According to PBEsol ΔSCF on r²SCAN+rVV10 geometries, a surface Zn atom (bonded to 4 O; 1.3 Å below the adsorbate-free surface's top heavy atom; one of 2 alike) beside intact adsorbed CO2 on hydroxylated wz-ZnO(0001) (5.6 μ-OH nm⁻²) (surface coverage 0.92 nm⁻²) (remark: the slab has an unscreened polarization field; the slab's own field lowers the top's lines by roughly 0.2 eV against the substrate's; a bond of the surface opens) has a core-level Zn 2p3/2 binding-energy shift (relative to the substrate's own line) of 0.38 eV.

At the r²SCAN on HSE06 geometries level, Al_Ga-Cd_Ga in hexagonal GaN (charge 0, spin 1/2, about Cs symmetry, nucleus: Cd with 4 N at 2.14 to 2.26 Å, part of the defect, 2.26 Å from the atom with the most spin) shows a net spin on the atom (in its Voronoi cell) of 0.035 electrons.